| formula | space group | method | remark | B/G | longitudinal sound velocity [km s⁻¹] | sound velocity v_T (shear mode) [km s⁻¹] | average speed of sound [km s⁻¹] | Debye temp. [K] | glass limit of κ_lat [W m-1 K-1] |
|---|---|---|---|---|---|---|---|---|---|
| La6InSn2 | P-62m | DFT-r2SCAN | metallic, and in good metals electrons carry most of the heat | 2.40 | 3.30 | 1.71 | 1.91 | 174 | 0.35 |
| C8H10Cu2F4N4O2 | P21/c | r2SCAN+rVV10 | - | 2.89 | 4.29 | 2.09 | 2.34 | 335 | 1.1 |
| BaMg5Zn2 | Immm | DFT-r2SCAN | metallic, and in good metals electrons carry most of the heat | 2.08 | 4.26 | 2.31 | 2.57 | 262 | 0.58 |
| Ti3PdC2 | P63/mmc | DFT-r2SCAN | metallic, and in good metals electrons carry most of the heat | 2.51 | 6.96 | 3.55 | 3.98 | 515 | 1.5 |